First-principles data

Q: What does MACE-MPA-0+D3(BJ) (machine-learned potential) give for 2-MnP4 ((010) in-plane biaxial strain of -1%) (remark: without LO-TO splitting)?
A: The maximum zone-center phonon frequency (no LO-TO splitting) is 511 1/cm.